Calculated properties

Formula	Symmetry	Method	Theoretical E_g [eV]
SrTh2B2O8	R-3m	DFT-HSE06	4.95
Ti2Ta2O9	C2/m, no. 12	DFT-r2SCAN	3.26
CaPb5	P-3m1, no. 164	DFT-r2SCAN	0.00
BiNF	R3m	r2SCAN+rVV10	0.00
Mn6Sb2S9	P-31m, no. 162	DFT-HSE06	1.93
ordered BeTe0.25Se0.75	P-43m, no. 215	G0W0 with spin-orbit coupling	3.31
Y4CoGa3W4O24	P1, no. 1	r2SCAN+rVV10	1.81
Na2Pb3Cl8	C2/m	G0W0 with spin-orbit coupling	5.07
CuTi6Nb3O20	C2	DFT-HSE06	1.22
CdAlSbTe	Pmn21, no. 31	DD-RSH-CAM with spin-orbit coupling	1.85
Ag2AuIrS4	Pbam	DFT-HSE06	1.32
Fe2Pd3	Cmcm, no. 63	DFT-r2SCAN	0.00
H4BN	Amm2, no. 38	DFT-HSE06	6.39
ScTa3O6	P63/mcm	DFT-HSE06	1.75
Cd3BeS4	I-42m, no. 121	DFT-HSE06	2.70
NiGe2O6	P42/mnm	DFT-HSE06	1.59